First-principles data

Task: estimate the revPBE+D3(BJ) result for InP (R-3m, no. 166) (at 12 GPa).
Answer: computed minimum direct energy gap 1.029 eV
In the lab, InP (cubic (-43m), F-43m) at ambient pressure shows a band gap of 1.35 eV.

Q: What does PBEsol0 give for Cd3SSeTe (P3m1, no. 156)?
A: The computed minimum direct energy gap is 1.163 eV.